Computed values

When Ba2Y(BO3)2Cl (P21/m) is calculated with r2SCAN shifted to the HSE06 gap, the threshold energy for direct absorption of 1 per micrometer is 6.38 eV, the calculated excess of the optical onset over the energy gap is 0.57 eV, the threshold energy for direct absorption of 10 per micrometer is 7.33 eV, the direct-transition absorption coefficient α(589 nm) is 0.00 per μm and the theoretical maximum power conversion efficiency of a 0.5 μm thick solar cell from direct absorption is 0.0 %.

When Ag2 As1 Cl6 Tl1 (R3) is calculated with r2SCAN+rVV10 shifted to the HSE06 gap, the threshold energy for direct absorption of 1 per micrometer is 3.80 eV, the calculated excess of the optical onset over the energy gap is 0.12 eV, the threshold energy for direct absorption of 10 per micrometer is 4.14 eV, the direct-transition absorption coefficient α(589 nm) is 0.00 per μm and the theoretical maximum power conversion efficiency of a 0.5 μm thick solar cell from direct absorption is 0.3 %.